First-principles data

- ordered Mg<sub>0.5</sub>Cd<sub>0.5</sub>Te (Pmn2<sub>1</sub>, orthorhombic): r2SCAN formation energy from the elements -0.81 eV per atom
- GeNb<sub>3</sub>C<sub>3</sub>Sn (Amm2, orthorhombic): HSE06 formation energy from the elements 0.37 eV per atom
- BiAlCaO (P6<sub>3</sub>mc, hexagonal): r2SCAN formation energy from the elements -1.67 eV per atom
- ordered Hf<sub>0.5</sub>Ti<sub>0.5</sub>Cu<sub>2</sub>Al (P-6m2, hexagonal): HSE06 (remark: doubtful: it includes the strain energy of another functional's geometry) formation energy from the elements -0.28 eV per atom
- ordered Na<sub>2</sub>SnSe<sub>1.5</sub>S<sub>0.5</sub>Te (P1, triclinic): HSE06 formation energy from the elements -0.80 eV per atom
- AgRbS (P6<sub>3</sub>/mmc, hexagonal): vdW-DF3-opt2 formation energy from the elements -0.75 eV per atom
- SnMnIn (P4/nmm, tetragonal): PBEsol formation energy from the elements 0.08 eV per atom
- AsSeCl (P3m1, trigonal): MS0 (remark: doubtful: it includes the strain energy of another functional's geometry) formation energy from the elements -0.36 eV per atom
- GaBi<sub>3</sub>O (Pm-3m, cubic): r2SCAN formation energy from the elements 0.06 eV per atom
- NbTa<sub>2</sub>Cs<sub>3</sub>O<sub>9</sub> (Cmmm, orthorhombic): r2SCAN formation energy from the elements -2.57 eV per atom
- Al<sub>6</sub>BP<sub>7</sub> (R3m, rhombohedral): PET-OMat-S (machine-learned potential) formation energy from the elements -0.47 eV per atom
- V3Zn (P4/mmm): BEEF-vdW formation energy from the elements 0.01 eV per atom
- IrBaCsH<sub>6</sub> (F-43m, cubic): rev-vdW-DF2 formation energy from the elements -0.49 eV per atom
- YSc2Ga2N5 (I4/mmm): optB86b-vdW (remark: doubtful: it includes the strain energy of another functional's geometry) formation energy from the elements -1.20 eV per atom
- SnPt<sub>2</sub>Ca<sub>2</sub> (Immm, orthorhombic): HSE06 formation energy from the elements -1.00 eV per atom
- SnCaS<sub>2</sub> (P4/nmm, tetragonal), started as Pmn21: LDA formation energy from the elements -1.53 eV per atom